crystal, space group, case, theory, remark, result
Nb2PdSe2S4, C2/m, electrons as charge carriers, r²SCAN+SOC, "The undoped crystal's own electrons and holes change the coefficient by 10 μV/K or more up to 10²¹ per cm³ at 300 K, up to 10²¹ at 600 K and up to 10²¹ at 900 K, and the second set's often at heavier doping and lower temperature too. Those values hang on the overlap, and on giving electrons and holes the same relaxation time. r2SCAN can close a real gap", Seebeck coefficient at 300 K (doping 1e+18 per cm³) -6 μV/K
CdC4N2H4Cl2, C2/m, hole transport, HSE06+SOC, -, Seebeck coefficient at 300 K (doping 1e+18 per cm³) 649 μV/K; Seebeck coefficient at 300 K (doping 1e+19 per cm³) 452 μV/K; Seebeck coefficient at 300 K (doping 1e+20 per cm³) 262 μV/K; Seebeck coefficient at 300 K (doping 1e+21 per cm³) 100 μV/K
ordered Na0.5Li2.5Sn2, R3m, hole transport, HSE06+SOC, -, Seebeck coefficient at 300 K (doping 1e+21 per cm³) -8 μV/K
Sb2Te5, C2/m, holes, HSE06+SOC, -, Seebeck coefficient at 300 K (doping 1e+21 per cm³) 26 μV/K
BaPdAs2, Cmcm, hole transport, r²SCAN+SOC, "The undoped crystal's own electrons and holes change the coefficient by 10 μV/K or more up to 10²¹ per cm³ at 300 K, up to 10²¹ at 600 K and up to 10²¹ at 900 K, and the second set's often at heavier doping and lower temperature too. Those values, of which some even have their sign reversed, hang on the overlap, and on giving electrons and holes the same relaxation time. r2SCAN can close a real gap", Seebeck coefficient at 300 K (doping 1e+18 per cm³) 4 μV/K; Seebeck coefficient at 300 K (doping 1e+19 per cm³) 4 μV/K; Seebeck coefficient at 300 K (doping 1e+20 per cm³) 4 μV/K
ScInO3, P63/mmc, holes, HSE06+SOC, -, Seebeck coefficient at 300 K (doping 1e+18 per cm³) 792 μV/K; Seebeck coefficient at 300 K (doping 1e+19 per cm³) 594 μV/K; Seebeck coefficient at 300 K (doping 1e+20 per cm³) 397 μV/K; Seebeck coefficient at 300 K (doping 1e+21 per cm³) 214 μV/K
Ca3Ga5, Cmcm, hole transport, HSE06+SOC, -, Seebeck coefficient at 300 K (doping 1e+18 per cm³) 5 μV/K; Seebeck coefficient at 300 K (doping 1e+19 per cm³) 5 μV/K
Cs4Mg3H10, Cmce, electrons, r²SCAN+SOC, -, Seebeck coefficient at 300 K (doping 1e+21 per cm³) -44 μV/K
ScRh3C, Pm-3m, electrons as charge carriers, r²SCAN+SOC, "The undoped crystal's own electrons and holes change the coefficient by 10 μV/K or more up to 10²¹ per cm³ at 300 K, up to 10²¹ at 600 K and up to 10²¹ at 900 K, and the second set's often at heavier doping and lower temperature too. Those values, of which some even have their sign reversed, hang on the overlap, and on giving electrons and holes the same relaxation time. r2SCAN can close a real gap. HSE06 gives these bands no gap", Seebeck coefficient at 300 K (doping 1e+18 per cm³) 1 μV/K
Ca2GaTaO6, P21/c, holes, HSE06+SOC, "The holes are so heavy that they may hop rather than move in bands, which the calculation assumes", Seebeck coefficient at 300 K (doping 1e+18 per cm³) 781 μV/K; Seebeck coefficient at 300 K (doping 1e+19 per cm³) 583 μV/K; Seebeck coefficient at 300 K (doping 1e+20 per cm³) 386 μV/K; Seebeck coefficient at 300 K (doping 1e+21 per cm³) 197 μV/K
Ba2AgSbO6, I4/m, holes, HSE06+SOC, -, Seebeck coefficient at 300 K (doping 1e+18 per cm³) 708 μV/K; Seebeck coefficient at 300 K (doping 1e+19 per cm³) 510 μV/K; Seebeck coefficient at 300 K (doping 1e+20 per cm³) 320 μV/K; Seebeck coefficient at 300 K (doping 1e+21 per cm³) 165 μV/K
Na2GeS3, P21/c, electrons as charge carriers, HSE06+SOC, -, Seebeck coefficient at 300 K (doping 1e+21 per cm³) -58 μV/K